DFT results

| formula | case | theory | remark | harmonic wavenumber [cm-1] | harmonic wavenumber with D in place of H [cm-1] |
|---|---|---|---|---|---|
| α-cristobalite SiO2(101) with 4.9 single silanols per nm² | band of the rock of CH3 bonded to Si (the lower in wavenumber of 2 such; one mode per cell) at the reacting site after the step O-H* + SiMe3(NEt2) → O-SiMe2(NEt2)* + CH4, 1.6 nm² cell | r²SCAN+rVV10 | such values missed their lab check in r2SCAN+rVV10; the product may have lower forms | 746 | 584 |